{"formula": "elementary step O₂* → 2O* on Rh(211) in the presence of 1.7 acac* per nm²", "case": "1.78 nm² cell, acac: acetylacetonate", "xc": "rev-vdW-DF2", "remark": "not checked against measurements; an adsorbed state may be short-lived", "reaction energy for separately adsorbed reactants and products [eV]": -2.44}